First-principles data

GW (G₀W₀@PBE) run on Zn3SeTe2 in P3m1 finished: calculated VBM–CBM gap = 1.05 eV